Computed values

RPBE on r²SCAN geometries predicts that Ag migration by the vacancy mechanism in MoN [Pnma] (on Mo's site, paired with a vacancy of Mo, axes b < c < a) (remark: not checked against measurements; the perfect host can distort, which makes this less sure; a structure wasn't relaxed in its final electronic state; activation energies built on it missed their lab check) has a migration barrier (along [010]) of 2.84 eV, a upper bound on the migration barrier (within the (100) plane) of 2.89 eV, a upper bound on the migration barrier (in all three dimensions) of 3.25 eV and a top of the highest hop in which the guest moves (above the lowest guest-vacancy pair) of 0.08 eV.

r2SCAN predicts that Co at the Σ5 (310)[001] symmetric tilt grain boundary in fcc Rh (most stable site, one solute atom per 0.91 nm²) has a shortest Co-Rh distance from the solute of 2.40 Å, a Bader charge of the Co solute of 0.46 e, a Hirshfeld magnetic moment of the Co solute of 2.13 μB and a Voronoi volume of the Co solute of 13.6 Å³.

r2SCAN gives an O atom (bonded to 3 In and 2 Zn; to 2 In and 2 Zn without the defect; 3.49 Å from the defect) at an O vacancy (charge 0; the missing O was bonded to 3 In and 2 Zn; nearest metals In at 1.5 Å, Zn at 2.2 Å, Zn at 2.3 Å, In at 2.6 Å and In at 2.6 Å) in amorphous In-Zn oxide (In:Zn = 1:5) (remark: not checked against measurements; a learned potential made the glass; with the core hole its sign may differ) an initial-state O 1s binding-energy shift (relative to its element's mean in the defect-free film) of -0.08 eV and an initial-state O 1s binding-energy shift (relative to the same atom without the defect) of 0.05 eV.

CCSD(T)//ωB97X-D3(BJ) predicts that the gas-phase dissociation InMe2(NH3) → InMe2 + NH3 (remark: not checked against measurements) has a bond dissociation energy at 0 K of 0.52 eV.

r²SCAN+rVV10 gives the reaction Zn(HCOO)2* → Zn vacancy + Zn(HCOO)2(g) at a top Zn atom (originally bonded to 5 F) on ZnF2 (110) (1.65 nm² cell) (remark: not checked against measurements; a state may be metastable) a desorption energy of the etch product of 4.29 eV.

r²SCAN + a Boltzmann size-effect model gives B2 ruthenium aluminide [Pm-3m, no. 221] ((001) top surface, current in that plane and perpendicular to [100], single crystal with fully diffuse surfaces) (remark: not checked against measurements; its bulk resistivity comes from a calculation that missed its lab check) a square-wire resistivity at 295 K (5 nm wide) of 14.3 μΩ cm, a square-wire resistivity at 295 K (10 nm wide) of 10.4 μΩ cm and a square-wire resistivity at 295 K (20 nm wide) of 8.49 μΩ cm.

r²SCAN+rVV10 predicts that an unsupported 6-cation-layer (011) slab cleaved from ferroelectric o-Hf0.5Zr0.5O2 (Pca21) (polar axis c, Hf and Zr in alternate planes, with 1 × (F⁻ added on the positive face and O replaced by F on the negative face) per 37 Å² cell) (remark: not checked against measurements) has a mean bond length of F bound to 1 cation (at the polarization's positive face) of 1.91 Å, a mean Bader charge of F bound to 1 cation (at the polarization's positive face) of -0.69 e, a mean bond length of O bound to 2 cations (at the polarization's positive face) of 1.98 Å, a mean Bader charge of O bound to 2 cations (at the polarization's positive face) of -1.25 e, a mean bond length of O bound to 3 cations (at the polarization's positive face) of 2.10 Å and a mean Bader charge of O bound to 3 cations (at the polarization's positive face) of -1.29 e.

rev-vdW-DF2 gives NbI5* on Si-terminated NbSi2(10-12) (remark: some starts fell apart, so it may be short-lived) a shortest bond from adsorbate Nb to surface Si of 2.55 Å, a shortest bond from adsorbate Nb to surface Nb of 3.37 Å, a shortest bond from adsorbate I to surface Nb of 2.84 Å, a shortest bond from adsorbate I to surface Si of 2.58 Å and a longest Nb-I bond length within the adsorbate of 3.06 Å.

optB88-vdW//rev-vdW-DF2 predicts that adsorbed CH3CH2CH2CH2 on Si-terminated C54-TiSi2(111) (remark: the same calculation in rev-vdW-DF2 missed its lab check) has a formation energy (against CH4(g) and H2(g)) of 1.97 eV.

rev-vdW-DF2//r²SCAN+rVV10 predicts that the reaction Hf* + 4 F* + 3 Sn(acac)2(g) → Hf vacancy + HfF(acac)3(g) + 3 SnF(acac)(g) at a top Hf atom (originally bonded to 6 F) on HfF4(100) (1.52 nm² cell) (remark: r2SCAN+rVV10 missed its lab check on which materials etch) has an overall reaction energy per atom removed of 1.92 eV.

rev-vdW-DF2 gives an adlayer of dmap on Ni(111) (1.32 nm² cell, dmap: 1-dimethylamino-2-propoxide) (remark: not checked against measurements) a mean formation energy per adsorbate (0.8 per nm², against CH4(g), H2O(g), NH3(g) and H2(g)) of 3.03 eV, a mean formation energy per adsorbate (1.5 per nm², against CH4(g), H2O(g), NH3(g) and H2(g)) of 3.15 eV, a mean formation energy per adsorbate (2.3 per nm², against CH4(g), H2O(g), NH3(g) and H2(g)) of 3.32 eV, a mean formation energy per adsorbate (3.0 per nm², against CH4(g), H2O(g), NH3(g) and H2(g)) of 3.69 eV and a mean formation energy per adsorbate (3.8 per nm², against CH4(g), H2O(g), NH3(g) and H2(g)) of 3.92 eV.

PBEsol gives wz-GaN with a cation-site Gd concentration of 16.7% ((0001) film at -1% biaxial strain, one quasi-random Ga40Gd8N48 cell, single domain) (remark: not checked against measurements) an elastic constant C11 of 279 GPa, an elastic constant C12 of 134 GPa, an elastic constant C13 of 112 GPa, an elastic constant C33 of 287 GPa and an elastic constant C44 of 66 GPa.

RPBE gives copper [Fm-3m, no. 225] (in tension along [100], other stresses relaxed) (remark: past the first instability in r2SCAN) a true tensile stress (at 10% tensile strain) of 8.59 GPa, a true tensile stress (at 12.5% tensile strain) of 10.8 GPa, a true tensile stress (at 15% tensile strain) of 12.9 GPa, a true tensile stress (at 17.5% tensile strain) of 14.9 GPa, a true tensile stress (at 20% tensile strain) of 16.6 GPa and a true tensile stress (at 22.5% tensile strain) of 18.1 GPa.

HSE06 on r²SCAN geometries predicts that an O atom (neighbours Ga at 1.82 Å (which has 4 O), In at 2.16 Å (5 O), In at 2.19 Å (6 O); 3.47 Å from the defect) at an O vacancy holding one H (charge +1; as H on metal; the missing O was bonded to 1 In, 1 Ga and 1 Zn; nearest metals In at 2.1 Å, Zn at 2.4 Å, Ga at 3.3 Å, In at 3.5 Å and Zn at 3.7 Å) in InGaZnO4 in a low-density amorphous state at 5.24 g/cm³ (remark: such values missed their lab check; a learned potential made the glass; includes a lasting rearrangement of the glass; the sign means little, as η is near 1) has a quadrupole coupling C_Q of ¹⁷O of 4.53 MHz and a field-gradient asymmetry η of 0.98.

scalar-relativistic CCSD(T) gives an isolated pair of neutral K and La atoms (lowest electronic state found, relative to the separate atoms) (remark: not checked against measurements; less sure, as one determinant describes the pair poorly) an interaction energy (0.4 Å apart) of 3343.4 eV.

HSE06 on r²SCAN+rVV10 geometries gives the (10-10)-plane 180° domain wall of wz-SiC (the zigzag inversion boundary IDB*) (remark: not checked against measurements; small changes of the gap are unreliable) a theoretical band gap (of a single domain, on the supercell's k-mesh) of 3.22 eV, a theoretical band gap (with the walls, on the supercell's k-mesh) of 3.27 eV, a valence band edge relative to a single domain's of 0.01 eV and a conduction band edge relative to a single domain's of 0.05 eV.

transition-state theory on PBE0-D3(BJ) gives the gas-phase reaction Ru(EtCp)Et(CO)2 + NH3 → RuEt(NH2)(CO)2 + EtCpH (remark: not checked against measurements; the saddle lies below the separated products; the barrier from the reactants' complex may be much higher) a log10 of the rate per molecule in s⁻¹ under 100 Pa of the co-reactant (200 °C) of -13.3, a log10 of the rate per molecule in s⁻¹ under 100 Pa of the co-reactant (300 °C) of -10.7 and a log10 of the rate per molecule in s⁻¹ under 100 Pa of the co-reactant (400 °C) of -8.8.

r²SCAN+rVV10 predicts that one HCl molecule in P-doped amorphous SiO2 (PSG) with eight Si atoms for every P atom (simulation cell Si32P4O74) (at one cell's bottleneck, in a ring of 8 Si and 8 O atoms, centred 2.17 Å from the nearest atom of the undisturbed glass, closest contact H to O 2.29 Å, at the transition state) (remark: the glass is a bond-switching model; for the intact gas, which may also react with the glass) has a harmonic wavenumber of the guest with the glass held still (highest mode) of 2750 cm-1, a harmonic wavenumber of the guest with the glass held still (2nd highest mode) of 440 cm-1, a harmonic wavenumber of the guest with the glass held still (3rd highest mode) of 350 cm-1, a harmonic wavenumber of the guest with the glass held still (4th highest mode) of 250 cm-1 and a harmonic wavenumber of the guest with the glass held still (5th highest mode) of 180 cm-1.

CCSD(T)//ωB97X-D3(BJ) gives the gas-phase dissociation In(NMe2) → In + NMe2 (remark: not checked against measurements) a bond dissociation energy at 0 K of 2.53 eV.

r²SCAN+rVV10 predicts that polar Pca2₁ Hf0.5Zr0.5O2 containing Be on 3.12% of cation sites together with compensating O-site vacancies on 1.56% of O sites ((111) film at +2% biaxial strain, one quasi-random Zr16Hf15BeO63 cell) has a volume per cation site of 34.27 Å³, a mean polar displacement of the anions from their fluorite sites of 0.204 Å and a mean in-plane stress (positive if tensile) of 5.9 GPa.

PBE0-D3(BJ) gives gaseous B(SiMe3)Cl2 a dipole moment of 1.53 D, a HOMO energy of -7.68 eV, a theoretical HOMO-LUMO gap of 5.80 eV, a zero-point energy of 308.9 kJ/mol, a standard entropy at 298 K of 446 J/(mol K) and a harmonic wavenumber of the strongest infrared band of 909 cm-1.

RPA+rSE@PBEsol//r²SCAN+rVV10 predicts that EtSH adsorbed on amorphous HfO2 with 6.7 OH per nm² (coverage 0.84 per nm², intact) (remark: not checked against measurements; one small patch, and a learned potential made the glass) has an adsorption energy (negative if bound) of -0.98 eV.

HSE06-D3(BJ)//r²SCAN+rVV10 gives the etch step Cl2(g) → Cl (on a further Ge) + Cl (on a further Si), with the surface's Si-Ge parted (the first reaction of Cl2 near the Si-Ge dimer bond of (*Ge)2(*GeH)SiH) on Si0.5Ge0.5(100)-(2×1), with one H on each dimer atom (at a site where one Ge atom starts bonded to H at 1.54, Si at 2.40, Si at 2.41, Si at 2.44 Å, 1.22 nm² cell) (remark: r2SCAN+rVV10 missed its lab check on barriers; another bond may react more easily; one random arrangement of the alloy) an activation barrier (from the adsorbed state) of 0.47 eV, a transition-state energy (relative to the separated reactants) of 0.23 eV, a reverse barrier of 3.50 eV and an overall barrier (largest rise from any state to a later one) of 0.47 eV.

r²SCAN+rVV10 gives an isolated Re atom on unsupported graphene with a divacancy whose rim has 4 C sites occupied by O (where it lands, in a periodic sheet of 70 atoms) a work function (on the atom's side) of 3.94 eV.